First-principles data

1. OH-functionalized amorphous SiO2 at 4.1 OH/nm², etch step (*O)3SiF + H2O(g) + H2O(g) → (*O)2SiF(OH) + *OH + H2O(g) (H2O breaking the Si-O back bond, with a second H2O as the proton's relay), reacting Si: initial d(Si-F) = 1.58 Å, d(Si-O) = 1.60, 1.61, 1.63 Å, 1.61 Å bond broken, 1.45 nm² supercell: HSE06-D3(BJ)//r²SCAN+rVV10 (remark: one patch of a glass that a learned potential made; one site of one small amorphous model; other bonds change too; the reference surface relaxed to a lower form; the surface is metastable, as it has a lower form) theoretical HOMO–LUMO gap of the thin slab after the step (including surface states, any gaseous product removed) 7.48 eV, highest occupied eigenvalue of the reacted slab, referenced to the vacuum level, with no gas-phase products present -9.02 eV, position of the slab's lowest empty electronic level after the step and loss of any gaseous product (vacuum level set to zero) -1.54 eV
2. F/NH-terminated a-Si3N4 (4.3 F/nm², 4.3 NH/nm²), etch step F2(g) → F (on a further H) + F (on a further N), with the surface's N-H parted, which frees HF (the first reaction of F2 near the Si-N back bond of (*N)SiF3; once the site has reacted with 2 HF), at a site with one Si that starts bonded to F at 1.57, F at 1.58, F at 1.58 and N at 1.67 Å, 1.16 nm² cell: HSE06-D3(BJ)//r²SCAN+rVV10 (remark: one patch of a glass that a learned potential made; one site of one small amorphous model; the surface is metastable, as it has a lower form) theoretical initial thin-slab band gap including surface states 5.08 eV, slab HOMO energy vs. vacuum before the reaction step -6.86 eV, lowest unoccupied level of the slab relative to the vacuum level before reaction -1.79 eV
3. chlorine-covered (111) surface of silicon, reaction Si2H6(g) + Cl* → SiH3* + SiH3Cl(g) (exchange with a surface group; the two bonds swap partners) at a surface Si atom, 1.15 nm² supercell: HSE06-D3(BJ)//r²SCAN+rVV10 (remark: its k-points omit Γ, so the gap may be too wide) theoretical band gap of the thin slab before the reaction step (surface states included) 1.62 eV, slab HOMO energy vs. vacuum before reaction -6.25 eV, slab LUMO energy relative to vacuum before the reaction step -4.63 eV, theoretical post-reaction bandgap of the thin slab with surface states included and any volatile product desorbed 1.63 eV, position of the slab's highest filled level on the vacuum scale following the reaction and release of any volatile product -6.15 eV, position of the reacted slab's lowest empty electronic state relative to E_vac after release of any product gas -4.52 eV
4. clean AlN(0001)-2×2 with Al adatoms, reaction H2O(g) → OH* + H* (dissociative adsorption; OH goes to the Al rest atom and H to the Al adatom) at an adatom and the nearest rest atom (bare Al and bare Al), 1.00 nm² cell: HSE06-D3(BJ)//r²SCAN+rVV10 (remark: its k-points omit Γ, so the gap may be too wide) theoretical band gap of the thin slab before the reaction step (surface states included) 1.88 eV, slab HOMO energy vs. vacuum before reaction -4.66 eV, slab LUMO energy relative to vacuum before the reaction step -2.78 eV, theoretical electronic gap of the thin slab model with its surface states in the TS structure 1.84 eV, theoretical gap between the highest occupied and lowest unoccupied levels of the thin slab bearing the adsorbed products (surface states included) 1.67 eV
5. 4H-SiC(0001), with one H on each top Si atom, etch step (*C)3SiF + HF(g) + H2O(g) → (*C)2SiF2 + *CH + H2O(g) (HF breaking the Si-C back bond, with H2O as the proton's relay), 0.98 nm² cell: r²SCAN+rVV10 (remark: on the hexagonally stacked one of this polytype's two terraces) theoretical initial thin-slab band gap including surface states 2.82 eV, theoretical HOMO–LUMO gap of the thin slab after the step (including surface states, any gaseous product removed) 2.78 eV
6. pristine α-Al2O3(0001), etch step Br2(g) → Br (on 1 Al) + Br (on 1 O) (Br2 breaking its Br-Br bond), 1.37 nm² surface cell: HSE06-D3(BJ)//r²SCAN+rVV10 theoretical initial thin-slab band gap including surface states 6.16 eV, slab HOMO energy vs. vacuum before the reaction step -7.44 eV, lowest unoccupied level of the slab relative to the vacuum level before reaction -1.28 eV, theoretical gap between the highest occupied and lowest unoccupied levels of the thin slab with adsorbed products, including surface states 3.27 eV
7. bare GaN(10-10), etch step *GaCl + HCl(g) → *GaCl-Cl + H (on 1 N) (HCl splitting its H-Cl bond; once the site has reacted with 1 HCl), 0.99 nm² cell: HSE06-D3(BJ)//r²SCAN+rVV10 theoretical initial thin-slab band gap including surface states 2.89 eV, slab HOMO energy vs. vacuum before the reaction step -6.82 eV, lowest unoccupied level of the slab relative to the vacuum level before reaction -3.93 eV
8. Si0.5Ge0.5(100)-2×1 with one H saturating the dangling bond of each dimer atom, etch step (*Si)Si(OH)3 + H2O(g) → *SiH + Si(OH)4(g) (H2O breaking the last Si-Si back bond; once the site has reacted with 2 H2O), Si center with initial d(Si–O) = 1.63, 1.64, 1.65 Å and d(Si–Si) = 2.36 Å, breaking the 2.36 Å bond, cell area 1.22 nm²: HSE06-D3(BJ)//r²SCAN+rVV10 (remark: its k-points omit Γ, so the gap may be too wide; may include the relief of strain in an etched pit; one random arrangement of the alloy) theoretical HOMO–LUMO gap of the thin slab after the step (including surface states, any gaseous product removed) 2.23 eV, highest occupied eigenvalue of the reacted slab, referenced to the vacuum level, with no gas-phase products present -5.29 eV, position of the slab's lowest empty electronic level after the step and loss of any gaseous product (vacuum level set to zero) -3.06 eV
9. dimerized Ge(100)-(2×1) with one terminal Ge-H bond per dimer atom, etch step (*Ge)2(*GeH)GeH + HCl(g) → (*Ge)(*GeH)GeHCl + *GeH (HCl breaking the Ge-Ge back bond), 1.28 nm² surface cell: HSE06-D3(BJ)//r²SCAN+rVV10 (remark: its k-points omit Γ, so the gap may be too wide) theoretical initial thin-slab band gap including surface states 1.75 eV, slab HOMO energy vs. vacuum before the reaction step -5.11 eV, lowest unoccupied level of the slab relative to the vacuum level before reaction -3.36 eV, theoretical thin-slab bandgap (transition state, surface states included) 1.68 eV, theoretical gap between the highest occupied and lowest unoccupied levels of the thin slab with adsorbed products, including surface states 1.78 eV
10. 4H-SiC(0001):H surface, neutral As atom on Si's site, 0.98 nm² supercell: r²SCAN+rVV10 (remark: a state is metallic, and so sensitive to the k-mesh; its k-points omit Γ, so the gap may be too wide) theoretical gap of the thin slab with its surface states (with As in the top atomic layer) 0.00 eV, theoretical gap of the thin slab with its surface states (with As in the third atomic layer) 0.00 eV, theoretical gap of the thin slab with its surface states (with As in the fifth atomic layer) 0.00 eV
11. clean MgO(100) surface, etch step CH3Cl(g) → CH3 (on 1 O) + Cl (on 1 Mg) (CH3Cl breaking its C-Cl bond), 1.41 nm² surface cell: HSE06-D3(BJ)//r²SCAN+rVV10 theoretical initial thin-slab band gap including surface states 4.87 eV, slab HOMO energy vs. vacuum before the reaction step -6.11 eV, lowest unoccupied level of the slab relative to the vacuum level before reaction -1.24 eV, theoretical thin-slab bandgap (transition state, surface states included) 3.13 eV, theoretical gap between the highest occupied and lowest unoccupied levels of the thin slab with adsorbed products, including surface states 4.24 eV
12. clean GaP(110), reaction Ga(CH3)3(g) → Ga(CH3)2* + CH3* (dissociative adsorption; Ga(CH3)2 goes to the P atom and CH3 to the Ga atom) at two bonded surface atoms (bare Ga and bare P), 1.25 nm² cell: HSE06-D3(BJ)//r²SCAN+rVV10 (remark: its k-points omit Γ, so the gap may be too wide) theoretical band gap of the thin slab before the reaction step (surface states included) 2.34 eV, slab HOMO energy vs. vacuum before reaction -6.03 eV, slab LUMO energy relative to vacuum before the reaction step -3.69 eV, theoretical gap between the highest occupied and lowest unoccupied levels of the thin slab bearing the adsorbed products (surface states included) 2.34 eV